Computed values

crystal  space group  case  functional  remark  result
C4HfNbTaTi  P-1  -  r2SCAN+SOC  doubtful: it includes the strain energy of another functional's geometry  formation energy -0.93 eV/atom
Cu2LaO4Sb2Se2  I4/mmm  Co_{Cu} defect, substitution level 1/8  rVV10  -  ΔE_sub 0.13 eV
LaAu3Al3  -  (100) film, about 9 Å thick (on the ordered crystal's own axes)  PBEsol  -  work function Φ 4.14 eV
Ag2BaGaGe  P4/nmm  -  HSE06  doubtful: it includes the strain energy of another functional's geometry  formation energy -0.28 eV/atom
Pt9Ti2Zr  P-3m1  -  PBEsol  -  volume 15.2 Å³ per atom
IrSiTe  P2_1/c  -  HSE06  -  computed energy band gap 1.63 eV
CuTe2Ti6  P-62m  (10-10) surface, d_slab = 18.3 Å  HSE06  -  near-Fermi-level density of states (DOS, window half-width ≈ 0.2 eV) 0.607 states/eV per atom
Ta3NbSe8  Imm2  -  r2SCAN+D3(BJ)  -  volume 22.3 Å³ per atom